formula & space group & functional & theoretical bandgap [eV] \\
\hline
ordered Mg₀.₅Zn₀.₅Se & Cm & PBE+D4 & 1.71 \\